Computed values

| Crystal | System | Functional | Remark | Conduction band minimum below the vacuum level [eV] |
|---|---|---|---|---|
| ZrSnS4 | sheet | HSE06@PBE | - | 6.00 |
| Hf<sub>4</sub>SSe<sub>7</sub> | 2D sheet | DFT-r2SCAN | - | 4.97 |
| plumbous oxide (PbO) | 2D sheet | DFT-PBEsol | - | 2.14 |
| Hf<sub>2</sub>S<sub>2</sub>SeTe | 2D sheet, +1.2% biaxial strain in its plane | DFT-PBEsol | - | 4.89 |
| SnGe<sub>5</sub>Te<sub>3</sub>Se<sub>3</sub> | 2D sheet | DFT-PBEsol | doubtful | 3.63 |
| WMoSe4 | sheet, +3.6% uniaxial strain in its plane, at right angles to a shortest lattice vector | DFT-PBEsol | - | 3.89 |
| SnZnTe<sub>2</sub> | 2D sheet | PBE0@PBE | doubtful | 4.10 |
| molybdenum(IV) telluride (MoTe<sub>2</sub>) | 2D sheet | RPBE | - | 3.76 |
| Zr<sub>2</sub>SnPtS<sub>8</sub> | 2D sheet | DFT-PBE | - | 5.46 |
| BiVBr<sub>6</sub> | 2D sheet, +3% uniaxial strain along a shortest lattice vector, other dimensions held | WC | - | 5.74 |
| NiCl2 | sheet, on the lattice of ZnCl2 | DFT-HSE06 | - | 3.99 |
| Ge<sub>2</sub>TeSe | 2D sheet, +2% uniaxial strain along a shortest lattice vector | DFT (LDA) | - | 3.99 |
| SbNbC<sub>2</sub> | 2D sheet, on the lattice of SbVC2 | HSEsol | doubtful | 5.46 |
| Zr<sub>2</sub>Se<sub>3</sub>S<sub>3</sub> | 2D sheet, -1% biaxial strain in its plane | DFT (LDA) | doubtful | 5.06 |
| WMoS<sub>4</sub> | 2D sheet, +1% biaxial strain in its plane | DFT-r2SCAN | - | 4.39 |
| ZrSeTe | 2D sheet | DFT-PBE | doubtful | 5.26 |